| Formula | Symmetry | Case | Theory | Computed minimum direct band gap [eV] |
|---|---|---|---|---|
| CuScSiO<sub>4</sub> | I2<sub>1</sub>2<sub>1</sub>2<sub>1</sub>, orthorhombic | at 3 gigapascals | HSE03 | 2.925 |